Q: What does hybrid DFT (HSE06) give for Te on Si's site next to Zn on Si's site in diamond cubic Si (space group Fd-3m) (charge +1, spin 1/2, about Cs symmetry, nucleus: Si with 4 Si at 2.36 to 2.37 Å, 2.36 Å from the atom with the most spin, mean of 2 alike) (remark: probably depends on the cell's size)?
A: The N↑ − N↓ in the atom's Voronoi cell is 0.035 electrons, the s-orbital spin population in the atom's PAW sphere is 0.001 electrons, the PAW-sphere p spin population of the atom is 0.013 electrons and the d-orbital spin population in the atom's PAW sphere is 0.002 electrons.

Task: estimate the PBEsol on HSE06 geometries result for a W–vacancy defect pair (W_{Hf}–V_{O}) in baddeleyite-type HfO2 (charge 0, spin 1, on the O site with 4 Hf at a mean 2.20 Å, about C1 symmetry, nucleus: Hf with 6 O at 2.02 to 2.24 Å, 3.36 Å from the atom with the most spin).
Answer: N↑ − N↓ in the atom's Voronoi cell 0.005 electrons

Task: estimate the r2SCAN on HSE06 geometries result for a Ge–vacancy defect pair (Ge_{C}–V_{C}) in C (space group #227) (charge +1, spin 1/2, about C2h symmetry, nucleus: C with 4 C at 1.51 to 1.55 Å, 1.51 Å from the atom with the most spin, mean of 4 alike).
Answer: N↑ − N↓ in the atom's Voronoi cell 0.005 electrons

Q: What does PBEsol on HSE06 geometries give for Mg on Ga's site next to O on P's site in zinc-blende GaP (space group F-43m) (charge -1, spin 1/2, about Cs symmetry, nucleus: P with 4 Ga at 2.35 to 2.36 Å, 5.95 Å from the atom with the most spin, mean of 2 alike)?
A: The N↑ − N↓ in the atom's Voronoi cell is 0.021 electrons.